With transition-state theory on rev-vdW-DF2//r2SCAN+rVV10, we obtain for the reaction O-Si(SiCl3)Cl2* + H2O2 → O-Si(SiCl3)Cl(OOH)* + HCl (co-reactant's ligand exchange; following O-H* + Si2Cl6 → O-Si(SiCl3)Cl2* + HCl; the grafted Si is bonded to one O of the surface; SiCl3 = trichlorosilyl) on α-cristobalite SiO2(101) with 4.9 single silanols per nm² (1.63 nm² cell) (remark: r2SCAN+rVV10 missed its lab check on barriers) a log10(kf/s⁻¹) at 300 °C starting from the adsorbed pre-reaction complex of 5.2 and a log10(kf/s⁻¹) at 400 °C starting from the adsorbed pre-reaction complex of 6.2.
With transition-state theory on ωB97M-V//r2SCAN+rVV10, we obtain for the ligand transfer F* + Hhfac → hfac* + HF, which hands hfac to a top Ga atom (originally bonded to 3 N and 3 F) on GaN(0001) at θ(F) = 0.75 ML with respect to top-layer Ga (cell area 1.40 nm²) (remark: r2SCAN+rVV10 missed its lab check on barriers; a higher saddle may lie on the way; other bonds change too; the polar slab has an unscreened field; the products lie above the transition state) a log10 of the rate coefficient in s⁻¹ for crossing the activation barrier from the adsorbed state, 150 °C of 7.4, a log10 of the rate coefficient in s⁻¹ for crossing the activation barrier from the adsorbed state, 250 °C of 8.4 and a log10 of the rate coefficient in s⁻¹ for crossing the activation barrier from the adsorbed state, 350 °C of 9.1.
Calculations on the reaction Ga-N-H* + Ti(NMe2)4 → Ga-N-Ti(NMe2)3* + HNMe2 (next cycle's ligand exchange; following N-H* + GaMe3 → N-GaMe2* + CH4 and then N-GaMe2* + NH3 → N-GaMe(NH2)* + CH4 and then N-GaMe(NH2)* + NH3 → N-Ga(NH2)2* + CH4; the grafted Ga is bonded to one N and one NH2 of the surface) on β-Si3N4(0001) with 6.0 NH2 and 6.0 NH per nm² (1.50 nm² cell) with transition-state theory on r2SCAN+rVV10 (remark: this method missed its lab check on barriers) yield a log10(kf/s⁻¹) at 100 °C starting from the adsorbed pre-reaction complex of 4.0, a log10(kf/s⁻¹) at 200 °C starting from the adsorbed pre-reaction complex of 5.9, a log10(kf/s⁻¹) at 300 °C starting from the adsorbed pre-reaction complex of 7.1 and a log10(kf/s⁻¹) at 400 °C starting from the adsorbed pre-reaction complex of 8.0.
With transition-state theory on HSE06-D3(BJ)//r2SCAN+rVV10, we obtain for the reaction F* + H* → HF(g) (recombinative desorption) at neighbouring atoms of two dimers in one row (Ge-F and Sn-H) on Ge(001)-(2×1) with no spectator adsorbates around the reaction site (surface supercell of 2.56 nm²) (remark: r2SCAN+rVV10 missed its lab check on barriers) a log10[k(300 °C)/s⁻¹] of 0.7, a log10[k(400 °C)/s⁻¹] of 2.5 and a log10[k(500 °C)/s⁻¹] of 3.8.
Calculations on the etch step (*Ge)GeBr3 → *GeBr + GeBr2(g) (GeBr2 leaving) on H/Ge(111) at a coverage of one H on every top-layer Ge atom (in-plane cell area of 1.25 nm²) with transition-state theory on HSE06-D3(BJ)//r2SCAN+rVV10 with a ωB97M-V cluster correction (remark: r2SCAN+rVV10 missed its lab check on barriers) yield a barrier-crossing rate constant at 25 °C, expressed as log10(k/s⁻¹) of -6.7, a barrier-crossing rate constant at 250 °C, expressed as log10(k/s⁻¹) of 1.7 and a barrier-crossing rate constant at 600 °C, expressed as log10(k/s⁻¹) of 6.1.
With transition-state theory on r2SCAN+rVV10, we obtain for the reaction NH3(g) + C2H5* → NH2* + C2H6(g) (exchange with a surface group; the molecule's H atom bonds to the surface group's C atom, and the rest of the molecule stays on the surface) at a surface Al atom on H-precovered AlN(0001), reaction site excepted (3/4 ML H, with an H-terminated Al neighbour, 1.00 nm² supercell) (remark: not checked against measurements; a higher saddle may lie on the way; the barrier may be largely the molecule's release from another site) a lg(k/s⁻¹), adsorbed state → TS, at 1100 °C of 8.2, a lg(k/s⁻¹), adsorbed state → TS, at 1350 °C of 9.0 and a lg(k/s⁻¹), adsorbed state → TS, at 1600 °C of 9.6.
Calculations on the reaction Si-H* + MgCp2 → Si-Mg(C5H5)* + CpH (ligand exchange on a hydrogen-ended surface) on H-terminated Si0.5Ge0.5(100)-(2×1) with one H per dimer atom (surface supercell of 1.22 nm²) with transition-state theory on ωB97M-V//r2SCAN+rVV10 (remark: not checked against measurements; one random arrangement of the alloy) yield a lg(k/s⁻¹), adsorbed state → TS, at 100 °C of -8.3, a lg(k/s⁻¹), adsorbed state → TS, at 200 °C of -3.8, a lg(k/s⁻¹), adsorbed state → TS, at 300 °C of -0.9 and a lg(k/s⁻¹), adsorbed state → TS, at 400 °C of 1.2.
Calculations on the reaction Si-H* + Ta(NMe2)5 → Si-NMe2* + TaH(NMe2)4 (ligand's swap with surface hydrogen) on 2×1-reconstructed Si(100) surface with each dimer atom capped by a single hydrogen atom (simulation cell of area 1.18 nm²) with transition-state theory on HSE06-D3(BJ)//r2SCAN+rVV10 (remark: not checked against measurements) yield a log10(kf/s⁻¹) at 100 °C starting from the adsorbed pre-reaction complex of -5.8, a log10(kf/s⁻¹) at 200 °C starting from the adsorbed pre-reaction complex of -2.1, a log10(kf/s⁻¹) at 300 °C starting from the adsorbed pre-reaction complex of 0.3 and a log10(kf/s⁻¹) at 400 °C starting from the adsorbed pre-reaction complex of 2.0.
With transition-state theory on r2SCAN+rVV10, we obtain for the etch step *WO2F + *F → WO2F2(g) (the W is an adatom, and takes F from the terrace) on F-covered W(110) (0.9 F atoms per nm² on the terrace) (cell area 1.13 nm²) (remark: not checked against measurements; a higher saddle may lie on the way; the products lie above the transition state; the saddle may be that of another motion) a lg(k/s⁻¹) for passage over the barrier at 25 °C of 8.5, a lg(k/s⁻¹) for passage over the barrier at 250 °C of 10.3 and a lg(k/s⁻¹) for passage over the barrier at 600 °C of 11.2.
Calculations on the reaction WCl4* → WCl3* + Cl* (further dissociation; following WCl5 → WCl4* + Cl*; the grafted W is bonded to four Rh of the surface) on adsorbate-free Rh(111) (surface supercell of 0.99 nm²) with transition-state theory on RPBE//r2SCAN+rVV10 (remark: not checked against measurements; its electronic state is in doubt; r2SCAN+rVV10's magnetism here may be an artefact) yield a log10[k(100 °C)/s⁻¹] of 9.1, a log10[k(200 °C)/s⁻¹] of 9.9, a log10[k(300 °C)/s⁻¹] of 10.4 and a log10[k(400 °C)/s⁻¹] of 10.7.
Calculations on the etch step *Ta + *Cl → TaCl(g) (the Ta is an adatom, and takes Cl from the terrace) on Ta(110) with 0.8 Cl per nm² on its terrace (1.23 nm² cell) with transition-state theory on rev-vdW-DF2//r2SCAN+rVV10 (remark: not checked against measurements; a higher saddle may lie on the way; its electronic state is in doubt; the products lie above the transition state) yield a lg(k/s⁻¹) for passage over the barrier at 25 °C of 1.3, a lg(k/s⁻¹) for passage over the barrier at 250 °C of 6.3 and a lg(k/s⁻¹) for passage over the barrier at 600 °C of 9.0.
With transition-state theory on r2SCAN+rVV10, we obtain for the reaction C2H5* + H* → C2H6(g) (recombinative desorption) at two top atoms that face each other across a trough (In-C2H5 and N-H) on otherwise clean InN(10-10) (1.61 nm² cell) (remark: this method missed its lab check on barriers) a log10(k/s⁻¹) from the start of the reaction path at 400 °C of 1.8, a log10(k/s⁻¹) from the start of the reaction path at 550 °C of 3.8 and a log10(k/s⁻¹) from the start of the reaction path at 700 °C of 5.2.